DFT results

HSE06 gives TiNi<sub>5</sub>Cu<sub>2</sub>(100) in I4/mmm (3.6 Å thin film) (remark: doubtful: it includes the strain energy of another functional's geometry) a surface energy per unit area of 2.13 J/m².

MS-PBEl gives the (100) surface of marcasite-type NiSe2 in Pnnm (4.8 Å film) (remark: doubtful: it includes the strain energy of another functional's geometry) a surface energy per unit area of 0.67 J/m².

PET-OMat-S (machine-learned potential) predicts that Ru<sub>5</sub>Ni(10-10) in R32 (6.6 Å thin film) has a surface energy per unit area of 2.97 J/m².

HSE06 predicts that RuRh<sub>2</sub>(001) in I4/mmm (5.7 Å thin film) (remark: doubtful: it includes the strain energy of another functional's geometry) has a surface energy per unit area of 2.46 J/m².

PET-OMAD-S (machine-learned potential) predicts that W<sub>6</sub>Ag(10-11) in R-3 (7.8 Å thin film) has a surface energy per unit area of 3.29 J/m².

r2SCAN+SOC gives Na<sub>6</sub>MgSn<sub>2</sub>(010) in C2/m (10.9 Å thin film) (remark: doubtful: it includes the strain energy of another functional's geometry) a surface energy per unit area of 0.39 J/m².

r2SCAN predicts that Tl<sub>2</sub>MnSiSe<sub>4</sub>(100) in I-42m (7.9 Å thin film) (remark: not the ground state) has a surface energy per unit area of 0.19 J/m².

PBEsol predicts that Ti<sub>7</sub>Co<sub>6</sub>(10-11) in R-3m (8.3 Å thin film) has a surface energy per unit area of 2.82 J/m².

MACE-MPA-0+D3(BJ) (machine-learned potential) gives the (100) surface of ScAgSe2 in P212121 (9.9 Å film) a surface energy per unit area of 0.80 J/m².

r2SCAN gives CsRbO(11-20) in R3m (8.2 Å thin film) a surface energy per unit area of 0.26 J/m².

PET-OMat-S (machine-learned potential) predicts that Pd<sub>3</sub>NiCu<sub>2</sub>(110) in P4/mmm (8.3 Å thin film) has a surface energy per unit area of 1.49 J/m².

LDA gives the (110) surface of LaYInGa in P4mm (7.8 Å film) (remark: doubtful: it includes the strain energy of another functional's geometry) a surface energy per unit area of 1.12 J/m².

PBEsol gives the (001) surface of BaBiBO4 in C2/m (12.8 Å film) a surface energy per unit area of 0.21 J/m².

r2SCAN predicts that the (010) surface of GdF3 in Pnma (7.0 Å film) has a surface energy per unit area of 0.65 J/m².

N12-SX predicts that La<sub>2</sub>ScZn(110) in P4mm (10.0 Å thin film) (remark: doubtful: it includes the strain energy of another functional's geometry) has a surface energy per unit area of 0.95 J/m².

PBEsol gives V<sub>4</sub>MoIr<sub>5</sub>(101) in P4/mmm (10.8 Å thin film) (remark: doubtful: the cells may differ in a second way, such as a distortion that only some of them made, so their differences needn't come from the stated change) a surface energy per unit area of 3.15 J/m².

HSE06 gives Ti<sub>3</sub>AuAl<sub>2</sub>(110) in P4/mmm (6.0 Å thin film) (remark: doubtful: it includes the strain energy of another functional's geometry) a surface energy per unit area of 1.80 J/m².

SevenNet-l3i5 (machine-learned potential) predicts that Ca<sub>3</sub>Mg<sub>4</sub>(101) in I4/mmm (11.1 Å thin film) has a surface energy per unit area of 0.45 J/m².

r2SCAN+D4 predicts that the (11-20) surface of BaCa2Mg2In2 in R-3m (12.7 Å film) has a surface energy per unit area of 0.79 J/m².

LDA predicts that GaAl<sub>4</sub>As<sub>2</sub>Sb<sub>3</sub>(010) in Cm (8.4 Å thin film) (remark: doubtful: it includes the strain energy of another functional's geometry) has a surface energy per unit area of 0.73 J/m².

vdW-DF3-opt1 predicts that PdAu<sub>3</sub>Cu<sub>2</sub>In<sub>3</sub>(10-10) in P-62m (6.6 Å thin film) (remark: doubtful: it includes the strain energy of another functional's geometry) has a surface energy per unit area of 1.15 J/m².

MACE-MPA-0 (machine-learned potential) predicts that Rb<sub>2</sub>TcBr<sub>2</sub>I<sub>4</sub>(001) in C2/m (12.6 Å thin film) has a surface energy per unit area of 0.03 J/m².

r2SCAN gives VMoFe<sub>2</sub>(110) in P4/mmm (5.8 Å thin film) (remark: doubtful) a surface energy per unit area of 2.26 J/m².

optB88-vdW predicts that WPt<sub>2</sub>Ni<sub>2</sub>(001) in C2/m (8.6 Å thin film) (remark: doubtful: it includes the strain energy of another functional's geometry) has a surface energy per unit area of 2.53 J/m².